{"formula": "H2S adsorbed on α-quartz SiO2(0001) with 9.7 F per nm²", "case": "coverage 0.70 per nm², intact", "xc": "r²SCAN+rVV10", "closest nonbonded contact between adsorbate S and surface Si [Å]": 3.58, "largest Δd(S-H) on adsorption [Å]": 0.001}
{"formula": "H2S on the bare Si(111) (2×2) adatom–rest-atom surface", "case": "undissociated, 0.65 molecules/nm²", "xc": "r²SCAN+rVV10", "remark": "at best metastable, as a reacted form is lower in r2SCAN+rVV10", "closest nonbonded contact between adsorbate S and surface Si [Å]": 3.67, "largest Δd(S-H) on adsorption [Å]": 0.004}